DFT results

At the rev-vdW-DF2 on r2SCAN+rVV10 geometries level, the reaction Si-O + NH3 → Si-NH2 + H-O of one molecule with one Si-O bond in amorphous silicon oxycarbide with 9% C and no H (modelled as Si42C10O64) (lowest found in a search over such bonds) (remark: the same calculation in r2SCAN+rVV10 missed its lab check on reaction energies; the glass is a bond-switching model) shows a reaction energy ΔE referenced to the isolated molecule and the bare glass, negative if favorable of -0.77 eV. According to a collision-limit estimate on r2SCAN-D4//PBE0-D3(BJ), the gas-phase reaction TiCl4(SMe2) → TiCl4 + Me2S (remark: not checked against measurements; at the collision or kT/h limit) has an upper-limit estimate of log10(k_∞ / s⁻¹) at T = 300 °C of 13.1. At the DFT-r2SCAN level, an O atom (bonded to 2 In, 1 Ga and 1 Zn; 3.44 Å from the defect) at an O vacancy holding one H (charge +1; as H on metal; the missing O was bonded to 2 Ga and 1 Zn; nearest metals Ga at 1.9 Å, Zn at 2.4 Å, Ga at 2.9 Å, Ga at 3.0 Å and In at 3.5 Å) in glassy InGaZnO4 (remark: such values missed their lab check; a learned potential made the glass) shows a ¹⁷O NMR quadrupolar coupling parameter C_Q of 3.28 MHz and an EFG asymmetry parameter η of 0.66. At the DFT-r2SCAN level, a chromium substitutional in face-centered cubic Al (remark: the same calculation in PBEsol missed its lab check) shows a trace of the relaxation volume tensor of -3.4 Å3, a rate of change of formation energy with (111) in-plane biaxial tensile strain of 23 meV/% and a strain derivative of the defect formation energy under uniaxial tension along [100] of 7 meV/%. At the DFT-HSE06 level, w-Zn0.67Mg0.33O containing uncompensated V_O at 2.08% of the O sites (no applied stress, one SQS realization with cell contents Zn32Mg16O47, uniformly poled (one domain)) (remark: the same calculation in r2SCAN+rVV10 missed its lab check) shows a d33 of 12.0 pm/V, a d31 of -5.4 pm/V, a d15 of -8.2 pm/V and a d33,f (clamped film, along c) of 6.59 pm/V. According to r2SCAN on r2SCAN+rVV10 geometries, an unsupported 8-cation-layer slab model of the (110) surface of cubic fluorite CeO2 (Fm-3m) (adsorbate density 1 H2O/42 Å² on each face) (remark: the same calculation in r2SCAN+rVV10 missed its lab check) has a surface formation energy (mean of both faces, relative to the crystal and free H2O at 0 K) of 0.81 J/m2 and a binding energy per adsorbed H2O relative to the pristine film (negative for favorable binding) of -1.056 eV. At the r2SCAN with HSE06 band edges level, a cerium substitutional on gallium in hexagonal GaN (remark: such peaks were too low in GaN; not checked against measurements) shows an E_em (radiative h⁺ capture, initial charge 0) of 1.90 eV. At the rev-vdW-DF2 level, SiHCH2CHCH2* → CH2CHCH2* + SiH* on Co/Si-terminated CoSi(100) (remark: not checked against measurements) shows a reaction energy relative to isolated adsorbed species, without coadsorbate interactions of 0.33 eV. According to one-shot HSE06 on r2SCAN+rVV10 orbitals and geometries, a (100) slab in vacuum with 7 cation layers cleaved from bulk rock-salt MgO (space group Fm-3m) (3×3 cell, bare, doped with 1 Ca for Mg per 79 Å² cell, dopants in the second cation layer) (remark: not checked against measurements) has a solution energy (taking up rock-salt CaO and giving off rock-salt MgO) of 1.096 eV per Ca. At the r2SCAN+rVV10 level, BF3 adsorbed on bare Rh(111) (coverage 1.01 per nm², intact) shows an adsorption-induced deformation energy of the surface of 0.00 eV, an adsorbate preparation energy of 0.02 eV, an interaction energy of the deformed adsorbate and surface of -0.38 eV, a nonlocal dispersion component of E_ads of -0.22 eV, a change in zero-point vibrational energy on adsorption of 0.00 eV and an ω_max of the adsorbate (harmonic) of 1416 cm^-1. At the RPBE//r2SCAN+rVV10 level, the removal of one surface atom as GeO(g) on Ge(100)-p(2×2) + 3.1 O/nm², adsorbed on the bare buckled-dimer surface (1.28 nm² slab cell) (remark: not checked against measurements; a rebuilt layer, which a real surface needn't reach; an upper bound) shows a ΔE_removal at the most favorable site found, with any ligands drawn from the surface of 1.70 eV. At the rev-vdW-DF2 level, SiH2Cl adsorbed on the Si-terminated (10-11) surface of hexagonal MoSi2 (remark: a pose with a barely broken bond is lower; some starts fell apart, so it may be short-lived) shows a net charge of the adsorbed species by Bader analysis of -0.36 e, an adsorption-induced work function shift Δφ for a surface area of 1.07 nm² per adsorbate of 0.07 eV and an ω_max of the adsorbate (harmonic) of 2074 cm^-1. At the ωB97M-V//ωB97X-D3(BJ) level, the gas-phase dissociative electron attachment e⁻ + Sn(iPr)(NMe2)2 → Sn(NMe2)2⁻ + iPr (remark: not checked against measurements) shows a thermochemical onset at 0 K of 0.19 eV. According to r2SCAN on HSE06 geometries, a palladium substitutional in diamond cubic Si (charge +1, spin 1/2, about C3v symmetry, nucleus: Si with 4 Si at 2.34 to 2.37 Å, 6.1 Å from the atom with the most spin, mean of 3 alike) (remark: the isotropic part lacks core polarization) has a Fermi-contact hyperfine coupling a for silicon-29 of -21.1 MHz and a b(²⁹Si) (A∥ = a + 2b) of -4.38 MHz. According to r2SCAN+rVV10, perovskite-type CaTiO3 with 2 Y and 1 vacancy, both on the Ca sublattice, per 8 formula units (lowest-energy ordering sampled, stress-free Pm structure) (remark: not checked against measurements) has a maximum displacement of oxygen atoms from their ideal sites of 0.54 angstrom. At the r2SCAN-D4//ωB97X-D3(BJ) level, gaseous Si(NH2)4 (name: tetraaminosilane) (remark: not checked against measurements) shows a VIE of 8.37 eV and an adiabatic ionization potential of 8.04 eV. According to DFT-r2SCAN, the I1 stacking fault on (0001) in InAs (P63mc) (repeated every 53 Å) (remark: not checked against measurements) has a computed band gap of the unfaulted crystal of 0.139 eV. At the DFT-HSE06 level, an O vacancy with added N near the interface of amorphous Al2O3 on amorphous InGa3Zn2O8 (5.2 Å into the amorphous Al2O3 from interface 1) (remark: one site in one model; this method missed its lab check) shows a (+3/+2) charge transition level above the VBM of amorphous InGa3Zn2O8 of 1.57 eV, a (+2/+1) charge transition level above the VBM of amorphous InGa3Zn2O8 of 1.67 eV, a (+2/0) charge transition level above the VBM of amorphous InGa3Zn2O8 of 1.73 eV, a (+1/0) charge transition level above the VBM of amorphous InGa3Zn2O8 of 1.80 eV and a (0/-1) charge transition level above the VBM of amorphous InGa3Zn2O8 of 2.24 eV. According to RPBE ΔSCF on r2SCAN+rVV10 geometries, a Zr atom (bonded to 4 O) of gaseous tetraisopropoxozirconium (Zr(OiPr)4) (single molecule in vacuum) (remark: its lab check passed, but lacked some of these elements; less sure for a transition metal in a compound) has a ΔE_B(Zr 3d5/2) relative to Zr bound to 4 Cl in ZrCl4(g) of -2.70 eV. According to DFT-PBEsol, rutile TiO2 with 2 Si for Ti in 8 formula units (one quasi-random cell, stress-free, space group Cm, the ideal rutile cell's axes a ≤ b) (remark: not checked against measurements) has a lattice constant a of 4.527 angstrom, a lattice parameter b of 4.527 angstrom, a c of 2.880 angstrom, a V/f.u. of 29.51 Å3 and a maximum lattice angle deviation from 90° of 1.3 °. At the LAK on r2SCAN geometries level, an O atom (bonded to 2 Ga and 1 Zn; 3.29 Å from the defect) at interstitial H (charge +1; as a hydroxyl; nearest metals Ga at 2.4 Å, Zn at 2.6 Å, Zn at 2.7 Å, Zn at 2.8 Å and Ga at 3.2 Å) in amorphous In-Ga-Zn-O (In:Ga:Zn = 1:3:6) (remark: such values missed their lab check; a learned potential made the glass) shows a ¹⁷O NMR quadrupolar coupling parameter C_Q of 4.59 MHz. According to ωB97X-D3(BJ), the transition state of the gas-phase insertion MoH2Cp2 + SiH2 → MoH(SiH3)Cp2 (singlet path) has a breaking Mo–H bond length of 2.05 angstrom, a Mo–H Mayer BO (bond being broken) of 0.28, a Mo···Si separation in the nascent bond of 2.73 angstrom, a Mayer bond order between the bond-forming Mo and Si atoms of 0.67, a Si···H separation in the nascent bond of 1.60 angstrom and a Mayer bond order between the bond-forming Si and H atoms of 0.68. At the harmonic transition-state theory on r2SCAN+rVV10//rev-vdW-DF2 level, the fragmentation of the cyclic adsorbate CH(SiCl3)CHCHCHCH into Cp and SiCl3 adspecies on the nickel-terminated (100) facet of delta-Ni2Si in the b < a < c setting (remark: the same calculation in rev-vdW-DF2 missed its lab check on barriers) shows a log10 of the forward rate constant in s⁻¹ at 200 °C of -0.6, a log10 of the forward rate constant in s⁻¹ at 300 °C of 2.0, a log10 of the forward rate constant in s⁻¹ at 400 °C of 3.8, a log10 k_b (s⁻¹ per site, unit coverages) at 300 °C of -6.0 and a log10 of the probability of reaction per surface impingement from the gas at 300 °C of 0.0. According to r2SCAN on HSE06 geometries, the carbon vacancy neighboring the carbon vacancy in 4H-SiC (4H polytype, charge +1, spin 1/2, on the hexagonal site of C and the quasi-cubic site of C, about Cs symmetry, nucleus: Si with 2 C at 2.02 to 2.03 Å and 3 Si at 2.38 to 2.64 Å, 2.62 Å from the atom with the most spin) has a N↑ − N↓ in the atom's Voronoi cell of 0.096 electrons. According to r2SCAN+rVV10, a loss peak (mostly the symmetric C-H stretch of CH3 bonded to Si) in the infrared difference spectrum (after less before, reacting groups only, field normal to the surface, 20 cm-1 line width) of the step Cl* + SiMe3* → SiMe3Cl (earlier: SiMe3Cl dissociates at its bond to Cl) on bare Ru(0001) (1.0 nm² cell) (remark: such values missed their lab check in r2SCAN+rVV10; the product may have lower forms) has a harm. freq. of 2991 cm^-1. At the HSE06-D3(BJ)//r2SCAN+rVV10 level, a neutral Al atom on Ga's site in clean GaN(10-10), strained by +3.0% in its plane (1.40 nm² cell) (remark: r2SCAN+rVV10 missed its lab check) shows an energy change on moving the atom from the sixth layer to the top layer of 0.35 eV, a 6th-to-2nd-layer segregation energy, negative when segregation is favoured of -0.09 eV, a segregation energy, 6th atomic layer → 3rd atomic layer (negative = favourable) of 0.05 eV and a segregation energy to the 4th atomic layer from the 6th (negative = energetically favored) of 0.00 eV. According to r2SCAN ΔSCF on HSE06 geometries, a Si atom (bonded to 4 Si at 2.33 to 2.44 Å; 1.3 Å from the defect's centre; 1.5 Å into the Si from the interface) at an O vacancy (charge 0; 0.9 Å into the Si from the interface) in a stack of SiO2 on Si(001) (model 2) (remark: atoms' shifts narrowly missed their lab check; one small model of the interface; the frozen core made Si's shifts 12% too large in test molecules) has a Si 2p CLS vs. the same atom with the defect absent of -0.81 eV. According to r2SCAN+rVV10, a surface Si atom (bonded to 4 Ti and Si, and to In of the adsorbate; level with the adsorbate-free surface's top heavy atom; one of 2 alike) beside intact adsorbed InMe3 on bare C54-TiSi2(001) (coverage 0.64 per nm²) (remark: the thin slab distorts; the surface is metastable, as it has a lower form; at best metastable, as a reacted form is lower) has a d_min(Si–Ti) of 2.53 angstrom, a distance from Si to its farthest bonded Ti neighbor of 2.80 angstrom, a d(Si–Si) of 2.57 angstrom and a d(Si–In_ads) of 2.84 angstrom. According to ωB97M-V/SMD//B3LYP-D4, In–O bond cleavage in In(OH)2(H2O)-OIn(OH)2(H2O) (a cluster model of In2O3) by HF2⁻ in aqueous solution (with 3 extra explicit water molecules and 1 M etchant, route where the new group first attaches to the metal) (remark: this method missed its lab check; includes the metal's uptake of water; the metal may hold too few waters; forms with a further bridge, which can be much lower, were left out) has a ΔG of the product complex vs. separated reactants (25 °C) of -53.4 kJ/mol. At the transition-state theory with Eckart tunneling on ωB97M-V//ωB97X-D3(BJ) level, the gas-phase silylation MoOCl3 + Si2H6 → MoO(SiH3)Cl2 + SiH3Cl (remark: not checked against measurements) shows a log10(k_∞/cm³ molecule⁻¹ s⁻¹) at 100 °C of -27.6, a log10(k_∞/cm³ molecule⁻¹ s⁻¹) at 200 °C of -25.0, a log10(k_∞/cm³ molecule⁻¹ s⁻¹) at 300 °C of -23.3 and a log10(k_∞/cm³ molecule⁻¹ s⁻¹) at 400 °C of -22.1. According to DFT-r2SCAN, an O atom (bonded to 3 In and 1 Zn; 3.79 Å from the defect) at interstitial H (charge +1; as a hydroxyl; nearest metals In at 2.4 Å, In at 2.5 Å, In at 2.6 Å, Ga at 3.1 Å and In at 3.1 Å) in amorphous In-Ga-Zn-O (In:Ga:Zn = 3:1:1) (remark: not checked against measurements; a learned potential made the glass; without the cell's charged background, about 0.2 eV higher per unit of positive charge; with the core hole its sign may differ) has an initial-state O 1s binding energy relative to the average for oxygen in the defect-free film of -0.18 eV and an O 1s binding energy shift in the initial-state approximation, relative to the same atom without the defect of 0.14 eV. According to DD-r2SCAN + one-dimensional multiphonon theory with HSE06 coupling, a lithium substitutional on zirconium in monoclinic ZrO2 (P21/c) (net magnetization 1 μB (q = -2), 0 μB (q = -3)) (remark: one charge is never the lowest (negative U); the host also self-traps holes; from an extrapolated curve; near or past the s-wave limit, so it only shows fast capture; such values missed their lab check badly, and real capture can be far faster) has a direct multiphonon hole capture cross-section at 300 K, charge state -3 of 1.5e-12 cm².